* monoclinic HfO2 (P21/c), C on O's site next to interstitial Li, charge 0, spin 1/2, on the O site with 4 Hf at a mean 2.20 Å, about C1 symmetry, nucleus: O with 4 Hf at 2.15 to 2.22 Å, 2.71 Å from the atom with the most spin: r2SCAN on HSE06 geometries (remark: in a test radical the isotropic part was over 25% off the all-electron value) a_iso(¹⁷O) -7.79 MHz, axial component of the ¹⁷O hyperfine tensor, (A∥ − A_iso)/2 -3.97 MHz
* m-ZrO₂, substitutional Be on the Zr site (Be_Zr), charge -1, spin 1/2, about C1 symmetry, nucleus: O with 3 Zr at 2.10 to 2.20 Å and 1 O at 2.19 Å, 2.19 Å from the atom with the most spin: DD-PBE0 on HSE06 geometries (remark: this charge is never the stable one) a_iso(¹⁷O) -52.1 MHz, axial component of the ¹⁷O hyperfine tensor, (A∥ − A_iso)/2 -53.1 MHz, ¹⁷O NQCC -5.73 MHz, site spin magnetisation (Voronoi-cell integration) 0.330 electrons
* θ-Al2O3 (C2/m), vacancy of O next to a vacancy of O, charge +1, spin 1/2, on the O site with 3 Al at a mean 1.83 Å and the O site with 3 Al at a mean 1.79 Å, about C1 symmetry, nucleus: O with 3 Al at 1.76 to 1.88 Å, 1.78 Å from the atom with the most spin: HSE06 (remark: this charge is never the stable one) a_iso(¹⁷O) -12.3 MHz, axial component of the ¹⁷O hyperfine tensor, (A∥ − A_iso)/2 -4.17 MHz, ¹⁷O NQCC 4.16 MHz, asymmetry parameter of the electric-field-gradient (EFG) tensor 0.17, site spin magnetisation (Voronoi-cell integration) 0.028 electrons, l = 0 projected spin population in the atom's PAW sphere 0.002 electrons